Simulation summary

compound	symmetry	functional	result
HfAgGa	P-6m2	GGA-PBEsol	bulk modulus 131 GPa
TaNbW2C3 (tantalum niobium tungsten carbide)	R3m	HSE06 hybrid DFT	formation energy -0.2 eV/atom